Simulation summary

According to PET-MAD-S 1.6 (machine-learned potential), fluorite-type cobalt disilicide (Fm$\bar{3}$m) ((110) biaxial strain, ε = -0.8%) has a lowest zone-center optical phonon frequency (negative if imaginary) of 306.1 cm^-1.

At the DFT (PBE) level, cubic ordered Mg$_{0.75}$Zn$_{0.25}$S (Pm$\bar{3}$m) (-2.25% biaxial strain parallel to (001), zero out-of-plane strain) (remark: doubtful) shows a lowest zone-center optical phonon frequency (negative if imaginary) of -33.73 cm^-1.

According to DFT (PBEsol), hexagonal diamond Si (P63/mmc) (+1.2% uniaxial strain along [1-100]) has a lowest zone-center optical phonon frequency (negative if imaginary) of 93.40 cm^-1.

At the SevenNet-l3i5 (machine-learned potential) level, HfMoCo4 (F-43m) shows a lowest zone-center optical phonon frequency (negative if imaginary) of 71.38 cm^-1.

At the DFT (PBE) level, trigonal ordered Cs$_{0.5}$Rb$_{0.5}$I (P$\bar{3}$m1) shows a lowest zone-center optical phonon frequency (negative if imaginary) of 39.15 cm^-1 and an average high-frequency dielectric constant of 2.720.

At the DFT (PBE) level, C11b Cr$_2$Al (+2% [110] uniaxial strain, lateral dimensions fixed) shows a lowest zone-center optical phonon frequency (negative if imaginary) of 201.8 cm^-1.

At the EAM (force field) level, cubic Pt$_3$Fe (Pm$\bar{3}$m) (in the Co$_3$Fe lattice) shows a lowest zone-center optical phonon frequency (negative if imaginary) of 129.2 cm^-1.

At the DFT (PBEsol) level, cubic strontium titanate shows a lowest zone-center optical phonon frequency (negative if imaginary) of -79.48 cm^-1, an average high-frequency dielectric constant of 6.322, a long-wavelength index of refraction (isotropic average) of 2.514 and a refractive index difference n$_e$ − n$_o$ of 0.000. Measurements on it find an electronic permittivity of 6.2 (from n squared) and a refractive index of 2.38 (cubic perovskite, at 633 nm, 298 K). Measurements on SrTiO3 (phase not stated) find a size of the birefringence of 0.001 (single crystal, 99% 18O-substituted, ferroelectric, approximate low-temperature maximum, zero field, rotating analyzer).

According to DFT (PBEsol), HgZnSeTe (R3m) has a lowest zone-center optical phonon frequency (negative if imaginary) of 26.42 cm^-1.

According to MACE-MPA-0 (machine-learned potential), CdZn3O4 (P-4m2) has a lowest zone-center optical phonon frequency (negative if imaginary) of 66.23 cm^-1.

At the PET-MAD-S 1.6 (machine-learned potential) level, alpha-Ta2C (P-3m1) (-2.4% biaxial strain in the (0001) plane) shows a lowest zone-center optical phonon frequency (negative if imaginary) of 117.5 cm^-1.

According to PET-OMAD-S (machine-learned potential), hexagonal AgMg$_4$As$_3$ (P$\bar{6}$m2) has a lowest zone-center optical phonon frequency (negative if imaginary) of -114.7 cm^-1.

At the DFT-LDA level, rutile SnO2 (P42/mnm) (+2% biaxial strain in the (110) plane) shows a lowest zone-center optical phonon frequency (negative if imaginary) of 116.8 cm^-1.

At the DFT (PBE) level, NbO (Pm-3m) (-2% biaxial strain in the (001) plane) shows a lowest zone-center optical phonon frequency (negative if imaginary) of 131.1 cm^-1.

According to DFT (PBE), tetragonal Be$_2$RuPt (P4/mmm) (under 8 GPa) (remark: doubtful) has a lowest zone-center optical phonon frequency (negative if imaginary) of 220.8 cm^-1.

At the MACE-MPA-0 (machine-learned potential) level, stannite CZTSe (under 6 GPa) shows a lowest zone-center optical phonon frequency (negative if imaginary) of 44.57 cm^-1.